Calculated properties

Se substituting for Sb (next to 1 In and 5 Sn) in InSn2Sb3 (I4/mmm) (1 in 15) was studied in HSE (remark: doubtful: it includes the strain energy of another functional's geometry), where its substitutional energy equals -0.86 eV.

Within PBE0, ZrVO4 (No. 13) is found to have a calculated energy gap between occupied and unoccupied states of 3.150 eV and a maximum local spin moment of 0.833 Bohr magnetons.

Within GGA-PBEsol, a neutral Al vacancy (next to 8 Ag and 4 Al) in Ag5Al3 (Cm) (32-atom cell) is found to have a density of states N(E) averaged over approximately E_F ± 0.4 eV of 0.281 states/eV per atom.

Pb substituting for Ga (site 3 of 3) in InGa3Al4Se8 (P3m1) (1 in 9) was studied in HSE06+D3(BJ), where its calculated energy gap between occupied and unoccupied states equals 0.092 eV and its maximum local spin moment equals 0.140 Bohr magnetons.

the Mg2Sc2Zr (001) surface (No. 139) (11.0 Å thick film) was studied in HSE (remark: doubtful: it includes the strain energy of another functional's geometry), where its E_surf equals 0.75 J/m^2.

Within LDA, the Ti2MoCu (110) surface (No. 123) (8.9 Å thick film) (remark: doubtful: it includes the strain energy of another functional's geometry) is found to have an E_surf of 2.47 J/m^2.

Within GGA-PBEsol, SrCaAg3 (No. 63) is found to have a bulk elastic modulus of 42 GPa.

Within rVV10, MgFeIr2 (No. 225) is found to have a lowest zone-centre optic mode frequency (negative when imaginary) of 139.2 cm⁻¹.

Within HSE, the Ni2Cu7 (10-10) surface (No. 162) (15.0 Å thick film) is found to have a calculated band gap of 0.00 eV.

Phosphorus replacing tellurium in Cu2AlTeSe2 (No. 8) (1 out of 6) was studied in r²SCAN+rVV10, where its density of states N(E) averaged over approximately E_F ± 0.4 eV equals 0.566 states/eV per atom.

Within GGA-PBEsol, the RuCuAl4 (100) surface (No. 125) (11.9 Å thick film) is found to have an E_surf of 1.76 J/m^2.

Vanadium replacing titanium (site 2 of 2) in D024 TiPt3 (1 out of 8) was studied in SevenNet-0 (machine-learned potential), where its substitutional energy equals 1.66 eV.

The (10-11) facet of geikielite (MgTiO3) (4.2 Å thick film) was studied in PBEsol+DMFT, where its max. long-lived d moment (PM state) equals 0.000 Bohr magnetons and its max. d-shell μ_inst equals 1.164 Bohr magnetons.

Within r²SCAN, tellurium replacing antimony (site 2 of 2) in In4Ga4As5Sb3 (No. 38) (1 out of 6) (remark: doubtful) is found to have a substitutional energy of 0.09 eV.

Within GGA-PBEsol, a neutral hafnium monovacancy (site 2 of 2) in a sheet of Hf2ZrS4Se2 (supercell of 36 atoms) is found to have an E_vac − E_F of 6.17 eV.

Within HSE, boron replacing zinc in Sr3ZnPtO6 (No. 167) (1 out of 4) is found to have a substitutional energy of 1.15 eV.

Within mBEEF, the MgZrPdCu (110) surface (No. 216) (13.6 Å thick film) (remark: doubtful: it includes the strain energy of another functional's geometry) is found to have an E_surf of 1.39 J/m^2.

Within r²SCAN+SOC, the L10 AuCu (101) surface (No. 123) (19.9 Å thick film) is found to have an E_vac − E_F of 5.02 eV.

Within GAM, a neutral platinum monovacancy in IrPtGe2 (No. 11) (pure-element reservoirs, 32-atom supercell) (remark: doubtful: it includes the strain energy of another functional's geometry) is found to have a ΔE_f of 1.72 eV.

Within GGA-PBEsol, a neutral In vacancy (site 1 of 4) in In4NP2As (Pm) (32-atom cell, from the pure elements) is found to have a ΔE_f of 2.66 eV.

Within r²SCAN+SOC, Au substituting for Pt (9-fold site) in LaPt3B (P4mm) (16.7% Au) is found to have a density of states N(E) averaged over approximately E_F ± 0.4 eV of 0.384 states/eV per atom.

A sheet of TeSe2 (C2) (5 layers) was studied in r²SCAN+D3(BJ), where its conduction band minimum below the vacuum level equals 4.08 eV.

Manganese replacing copper in ZrCuSi (No. 62) (1 out of 8) was studied in GGA-PBEsol, where its density of states N(E) averaged over approximately E_F ± 0.4 eV equals 0.510 states/eV per atom.

A slab cut parallel to the (100) plane of W5Mo4 (around 9 angstroms thick, outermost tungsten swapped out for cobalt) was studied in HSE, where its calculated band gap equals 0.00 eV.